| compound | space group | system | expt. | functional | remark | result |
|---|---|---|---|---|---|---|
| cubic Li2ZnSn | Fm-3m | p-type carriers | - | HSE06 + spin-orbit coupling | - | highest power factor over relaxation time (300 K) 0.25 ×10¹⁰ W/(m K² s); highest power factor over relaxation time (600 K) 1.1 ×10¹⁰ W/(m K² s); highest power factor over relaxation time (900 K) 2.4 ×10¹⁰ W/(m K² s) |
| tetragonal barium molybdate(VI) | I41/amd | p-type carriers | - | HSE06 + spin-orbit coupling | - | Seebeck coefficient at 900 K (doping 1e+18 per cm³) 880 μV/K; Seebeck coefficient at 900 K (doping 1e+19 per cm³) 682 μV/K; Seebeck coefficient at 900 K (doping 1e+20 per cm³) 484 μV/K; Seebeck coefficient at 900 K (doping 1e+21 per cm³) 285 μV/K |
| rhombohedral RhSb3S8 | R-3m | at 600 K | - | r2SCAN+rVV10 | metallic, and in good metals electrons carry most of the heat; the lattice part leaves out scattering by electrons, so may be too high | lattice thermal conductivity within one 100 nm grain (a) 3.1 W/(m K); lattice thermal conductivity within one 100 nm grain (b) 3.1 W/(m K); lattice thermal conductivity within one 100 nm grain (c) 0.54 W/(m K) |
| Sr2Cu2O5 | Pbam | holes | - | r2SCAN + spin-orbit coupling | The undoped crystal's own electrons and holes change the coefficient by 10 μV/K or more up to 10²¹ per cm³ at 300 K, up to 10²¹ at 600 K and up to 10²¹ at 900 K, and the second set's often at heavier doping and lower temperature too. Those values, of which some even have their sign reversed, hang on the overlap, and on giving electrons and holes the same relaxation time. r2SCAN can close a real gap. HSE06 gives these bands a gap of 0.29 eV | Seebeck coefficient at 300 K (doping 1e+18 per cm³) -17 μV/K; Seebeck coefficient at 300 K (doping 1e+19 per cm³) -17 μV/K; Seebeck coefficient at 300 K (doping 1e+20 per cm³) -16 μV/K; Seebeck coefficient at 300 K (doping 1e+21 per cm³) 3 μV/K |
| Bi2CoMnO6 | C2/c | at 300 K | - | r2SCAN+U | - | lattice thermal conductivity 2.4 W/(m K); isotopically pure lattice thermal conductivity 2.4 W/(m K); lattice thermal conductivity in 100 nm grains 1.9 W/(m K); lattice thermal diffusivity 0.86 mm²/s; isochoric heat capacity 2.82 MJ/(m³ K); heat capacity weighted anharmonic linewidth percent of frequency 3.6 |
| LaCoTeO6 | P312 | - | - | r2SCAN and r2SCAN+U | signs depend on the cell's orientation | ions' part of the Pockels coefficient (r22) -0.10 pm/V; ions' part of the Pockels coefficient (r41) -0.28 pm/V |
| trigonal CaZn2(BO3)2 | P-3 | - | - | r2SCAN and r2SCAN+rVV10 | - | electronic permittivity 3.07; ionic permittivity 5.79; refractive index 1.75; birefringence 0.099; reflectance below the gap 0.075; electronic polarisability 12.5 Å³ per formula unit |
| monoclinic Sr5N2S2 | C2/m | - | - | HSE06 | - | electronic permittivity 4.80; refractive index 2.19; birefringence 0.043; reflectance below the gap 0.139; electronic polarisability 29.8 Å³ per formula unit |
| hexagonal BaLaSi4N7 | P63mc | - | - | r2SCAN | - | mean on site force constant (Ba) 96 N/m; mean on site force constant (La) 222 N/m; mean on site force constant (Si) 506 N/m; mean on site force constant (N) 336 N/m |
| monoclinic Ba3PtAl10O20 | C2/m | p-type carriers | - | HSE06 + spin-orbit coupling | - | highest power factor over relaxation time (300 K) 6.3 ×10¹⁰ W/(m K² s); highest power factor over relaxation time (600 K) 7.3 ×10¹⁰ W/(m K² s); highest power factor over relaxation time (900 K) 6.7 ×10¹⁰ W/(m K² s) |
| CeSe2Br2 | C2/m | - | - | r2SCAN+rVV10 | - | mean phonon frequency (Ce) 126 cm-1; mean phonon frequency (Se) 129 cm-1; mean phonon frequency (Br) 102 cm-1 |
| Sr2Mn2O5 | Pbam | - | - | r2SCAN+U | - | net moment 0.00 μB per atom |
| monoclinic Cs2NaVO4 | P21/m | p-type carriers | - | HSE06 + spin-orbit coupling | The holes are so heavy that they may hop rather than move in bands, which the calculation assumes | Seebeck coefficient at 600 K (doping 1e+18 per cm³) 870 μV/K; Seebeck coefficient at 600 K (doping 1e+19 per cm³) 671 μV/K; Seebeck coefficient at 600 K (doping 1e+20 per cm³) 473 μV/K; Seebeck coefficient at 600 K (doping 1e+21 per cm³) 275 μV/K |
| monoclinic Bi3(Se2O5)(SeO3)3F | P21 | - | - | r2SCAN | signs depend on the cell's orientation | Pockels coefficient (r63) -0.21 pm/V; Pockels coefficient (r41) 0.03 pm/V |
| cubic lead disulfide | Pa-3 | - | - | HSE06 + spin-orbit coupling | - | undoped Seebeck coefficient with scattering by density of states (600 K) 664 μV/K; undoped Seebeck coefficient with scattering by density of states (900 K) 524 μV/K |
| rock-salt AgBr | Fm-3m | - | formation enthalpy = -0.52013 eV/atom (298 K) | r2SCAN | - | energy of formation -0.46 eV per atom |